DFT results

Compound  Symmetry  Case  Theory  Remark  Result
SmCuSb2  P4/nmm  -  HSE06  -  magnetic moment 1.43 μB/atom
Al₄NPAs₂  Pmm2  neutral arsenic-site vacancy, 32-atom simulation cell  HSE06  -  density of states within about 0.4 eV of the Fermi level 0.094 states/eV per atom
NbOBrI₂  C2/m  -  HSE06  -  calculated widest gap near the Fermi level 1.379 eV; calculated gap between filled and empty levels 1.379 eV
(100)-oriented NiSeO₃ surface  Pnma  d_slab = 5.8 Å  HISS  not the ground state  magnetic moment 0.40 μB/atom
(101̄1)-oriented Cd₂Th surface  P6/mmm  d_slab = 15.9 Å  r2SCAN  -  mean distance to the nearest neighbour 3.051 Å; distance between the film's outermost nuclei 14.10 Å; shortest distance between two atoms 2.919 Å
(101̄0)-oriented Mo₆Nb surface  R3̄  d_slab = 6.8 Å  r2SCAN+SOC  -  work function 4.36 eV
(112̄0)-oriented PdPtMg₄Ge₂ surface  P6̄m2  d_slab = 8.8 Å  r2SCAN  -  surface energy 0.93 J/m2
(100)-oriented PdCs₂I₂Cl₄ surface  I4/mmm  d_slab = 12.1 Å  HISS  -  calculated band gap 2.38 eV